Simulation summary

| Crystal | Space group | System | Functional | Remark | Nominal tensile strain at the stress maximum [%] |
|---|---|---|---|---|---|
| TiB2 | P6/mmm | AlB2-type structure, in tension along [2-1-10], other stresses relaxed | DFT (PBEsol) | not checked against measurements; in r2SCAN an instability sets in before the peak | 27.5 |
| V | Im-3m, cubic | in tension along [100], other stresses relaxed | DFT (PBEsol) | not checked against measurements; in r2SCAN an instability sets in before the peak | 17.5 |
| Al<sub>3</sub>Sc | Pm-3m, cubic | L12 structure, in tension along [211], other stresses relaxed | DFT (r2SCAN) | not checked against measurements; in r2SCAN an instability sets in before the peak | 22.5 |
| IrSi | Pnma, orthorhombic | MnP-type structure, axes b < a < c, in tension along [100], other stresses relaxed | RPBE | not checked against measurements; the crystal gives way abruptly | 5.6 |